At the DFT (r2SCAN) level, the (11-20) face of ordered In0.4Ga0.4Al0.2As (R3m, rhombohedral) (4.2-Å-thick slab) shows a VBM depth below vacuum of 5.54 eV.